Computed values

We ran r2SCAN+rVV10 on BiInTe (space group P21/m) and found that its density ρ is 7.37 g/cm^3, its signed distance to the hull of all other phases (positive above) is 8 meV atom⁻¹ and its cohesion energy is 2.86 eV/atom.
We ran r2SCAN on Bi2MgO4 (space group C2/m) and found that its density ρ is 7.99 g/cm^3, its signed distance to the hull of all other phases (positive above) is 49 meV atom⁻¹ and its cohesion energy is 4.24 eV/atom.
When La4N3 (space group R-3m) is calculated with r2SCAN+D4, the density ρ is 6.50 g/cm^3, the signed distance to the hull of all other phases (positive above) is -8 meV atom⁻¹ and the DOS at the Fermi level is 0.36 per eV per atom.
When Y2Ni2In (space group Cmmm) is calculated with r2SCAN+rVV10, the density ρ is 6.78 g/cm^3, the signed distance to the hull of all other phases (positive above) is -30 meV atom⁻¹, the cohesion energy is 4.76 eV/atom and the DOS at the Fermi level is 0.52 per eV per atom.
When NaGdCu6O8 (space group Pm-3) is calculated with r2SCAN+U, the density ρ is 6.68 g/cm^3 and the signed distance to the hull of all other phases (positive above) is 20 meV atom⁻¹.
We ran r2SCAN+rVV10 on Ho2CF2 (space group P-3m1) and found that its density ρ is 8.93 g/cm^3 and its signed distance to the hull of all other phases (positive above) is -106 meV atom⁻¹.
When CuAg9 (space group C2/m) is calculated with r2SCAN, the density ρ is 10.26 g/cm^3, the signed distance to the hull of all other phases (positive above) is 39 meV atom⁻¹, the cohesion energy is 2.93 eV/atom and the DOS at the Fermi level is 0.27 per eV per atom.
When GeSiTe3 (space group P-1) is calculated with r2SCAN+D4, the density ρ is 4.56 g/cm^3 and the signed distance to the hull of all other phases (positive above) is 57 meV atom⁻¹.
We ran r2SCAN on In2MoO6 (space group P321) and found that its density ρ is 6.37 g/cm^3 and its cohesion energy is 4.95 eV/atom.
When Ba2Hf3O8 (space group C2/m) is calculated with r2SCAN, the density ρ is 7.31 g/cm^3, the signed distance to the hull of all other phases (positive above) is 104 meV atom⁻¹ and the cohesion energy is 7.11 eV/atom.
We ran r2SCAN on Nb2C (space group P-3m1) and found that its density ρ is 7.75 g/cm^3, its signed distance to the hull of all other phases (positive above) is 11 meV atom⁻¹, its cohesion energy is 7.39 eV/atom and its DOS at the Fermi level is 0.28 per eV per atom. Measurements on Nb2C (P-3m1) find a density of 7.85 g/cm³ (Mo2C type, x-ray). Measurements on Nb2C (hexagonal, P63/mmc) find a cohesive energy of 8.1 eV per atom (atomization energy from thermochemical data at 298 K).
When cubic antiperovskite Ca3AsN is calculated with r2SCAN, the density ρ is 3.27 g/cm^3, the signed distance to the hull of all other phases (positive above) is 6 meV atom⁻¹ and the cohesion energy is 4.08 eV/atom.
We ran r2SCAN+rVV10 on Mo5Sb4 (space group I4/m) and found that its density ρ is 9.12 g/cm^3, its signed distance to the hull of all other phases (positive above) is 58 meV atom⁻¹, its cohesion energy is 4.53 eV/atom and its DOS at the Fermi level is 0.56 per eV per atom.
We ran B3LYP on Mg31GaGe16 (space group I-43m) and found that its density ρ is 3.12 g/cm^3 and its signed distance to the hull of all other phases (positive above) is 18 meV atom⁻¹.
When Er6InGa2 (space group Immm) is calculated with r2SCAN, the density ρ is 8.82 g/cm^3, the signed distance to the hull of all other phases (positive above) is 0 meV atom⁻¹ and the DOS at the Fermi level is 0.50 per eV per atom.
When Ca2Pd2Sn (space group C2/c) is calculated with r2SCAN, the density ρ is 5.99 g/cm^3, the signed distance to the hull of all other phases (positive above) is -8 meV atom⁻¹, the cohesion energy is 3.94 eV/atom and the DOS at the Fermi level is 0.63 per eV per atom.
We ran r2SCAN on Tl3V5O14 (space group P31m) and found that its density ρ is 5.36 g/cm^3, its signed distance to the hull of all other phases (positive above) is -12 meV atom⁻¹ and its cohesion energy is 5.40 eV/atom.
When Pd3Se (space group Cmcm) is calculated with r2SCAN, the density ρ is 9.89 g/cm^3, the signed distance to the hull of all other phases (positive above) is 21 meV atom⁻¹ and the DOS at the Fermi level is 0.26 per eV per atom.
When Ba7B4S13 (space group C2/c) is calculated with r2SCAN, the density ρ is 3.75 g/cm^3, the signed distance to the hull of all other phases (positive above) is -15 meV atom⁻¹ and the cohesion energy is 4.97 eV/atom.
We ran r2SCAN+rVV10 on KBS2 (space group R-3c) and found that its density ρ is 1.98 g/cm^3, its signed distance to the hull of all other phases (positive above) is -45 meV atom⁻¹ and its cohesion energy is 4.35 eV/atom.
When beta-NaFeO2-type ZnGeN2 is calculated with r2SCAN, the density ρ is 6.07 g/cm^3, the signed distance to the hull of all other phases (positive above) is -229 meV atom⁻¹ and the cohesion energy is 4.07 eV/atom.
We ran r2SCAN+rVV10 on Mg3Si4O10(O2) (space group Cc) and found that its density ρ is 2.74 g/cm^3, its signed distance to the hull of all other phases (positive above) is 118 meV atom⁻¹ and its cohesion energy is 5.93 eV/atom.
When ScGaN2 (space group Pna21) is calculated with r2SCAN, the density ρ is 4.64 g/cm^3, the signed distance to the hull of all other phases (positive above) is 188 meV atom⁻¹ and the cohesion energy is 5.34 eV/atom.
When Zn23Be9O32 (space group P-4) (NM calculation) is calculated with HSE06, the density ρ is 5.33 g/cm^3.
When Tm3Cu4Ge4 (space group Immm) is calculated with r2SCAN, the density ρ is 9.40 g/cm^3, the signed distance to the hull of all other phases (positive above) is -36 meV atom⁻¹ and the DOS at the Fermi level is 0.19 per eV per atom.
We ran r2SCAN on Sc2Cu3 (space group Cmcm) and found that its density ρ is 5.69 g/cm^3, its signed distance to the hull of all other phases (positive above) is 59 meV atom⁻¹, its cohesion energy is 4.14 eV/atom and its DOS at the Fermi level is 0.70 per eV per atom.
We ran r2SCAN+rVV10 on perovskite SrBiO3 and found that its density ρ is 7.45 g/cm^3, its signed distance to the hull of all other phases (positive above) is -12 meV atom⁻¹ and its cohesion energy is 4.64 eV/atom.
When Ba2CuO3 (space group Immm) is calculated with r2SCAN, the density ρ is 6.28 g/cm^3, the signed distance to the hull of all other phases (positive above) is -26 meV atom⁻¹ and the cohesion energy is 4.94 eV/atom.
When CaCu4Zn8 (space group I4/mmm) is calculated with r2SCAN+rVV10, the density ρ is 7.37 g/cm^3, the signed distance to the hull of all other phases (positive above) is 11 meV atom⁻¹, the cohesion energy is 2.65 eV/atom and the DOS at the Fermi level is 0.34 per eV per atom.
When BaPd3In2 (space group P6/mmm) is calculated with r2SCAN, the density ρ is 8.63 g/cm^3, the signed distance to the hull of all other phases (positive above) is 16 meV atom⁻¹, the cohesion energy is 3.88 eV/atom and the DOS at the Fermi level is 0.26 per eV per atom.
When Sr7W4O19 (space group C2/m) is calculated with r2SCAN+rVV10, the density ρ is 7.01 g/cm^3, the signed distance to the hull of all other phases (positive above) is -14 meV atom⁻¹ and the cohesion energy is 6.39 eV/atom.
When Li2Ta3N5 (space group C2/m) is calculated with PBEsol, the density ρ is 10.64 g/cm^3, the signed distance to the hull of all other phases (positive above) is 6 meV atom⁻¹ and the DOS at the Fermi level is 0.16 per eV per atom.